Computed values

gaseous SbMe2(NHMe)⁻, doublet, anion of: dimethyl(methylamido)antimony by ωB97X-D3(BJ) (remark: the ion is at best metastable) → minimum Sb–C distance between central atom and ligand 2.176 Å, maximum Sb–C distance (central atom to ligand) 2.276 Å, Sb–N distance 2.266 Å, C–Sb–C interatomic angle 85 deg, θ_min(C–Sb–N) 84 deg, widest C–Sb–N angle 139 deg